Computed values

When an Al vacancy complexed with Mg incorporated on the Al sublattice in aluminum nitride (AlN) (charge -1, spin 3/2, about Cs symmetry, nucleus: Al with 4 N at 1.83 to 1.90 Å, 1.83 Å from the atom with the most spin, mean of 2 alike) is calculated with PBEsol on HSE06 geometries (remark: the isotropic part lacks core polarization), the isotropic ²⁷Al hyperfine coupling a is -7.96 MHz and the axial ²⁷Al hyperfine coupling b (A∥ = a + 2b) is 0.55 MHz.

When Ir incorporated on the Al sublattice in α-Al2O3 (R-3c) (charge +1, spin 1/2, about C3 symmetry, nucleus: Al with 6 O at 1.83 to 2.01 Å, 2.85 Å from the atom with the most spin, mean of 3 alike) is calculated with HSE (remark: the isotropic part lacks core polarization), the isotropic ²⁷Al hyperfine coupling a is 5.74 MHz and the axial ²⁷Al hyperfine coupling b (A∥ = a + 2b) is 0.90 MHz.